Calculated properties

According to DD-PBE0 on HSE06 geometries, a nitrogen–gallium defect pair (N_O–Ga_In) in bixbyite In2O3 (charge +3, spin 1, on the In site with 6 O at a mean 2.19 Å, about C1 symmetry, nucleus: In with 5 O at 2.09 to 2.17 Å, 2.87 Å from the atom with the most spin) (remark: the ground state is unsure; the isotropic part lacks core polarization) has an isotropic hyperfine coupling constant a_iso for ¹¹⁵In of -18.8 MHz and a b(¹¹⁵In) (A∥ = a + 2b) of 2.46 MHz.